DFT results

1. Al3 Ce1 Ni2 (No. 191): B3LYP spin magnetic moment of Ce 0.98 μ_B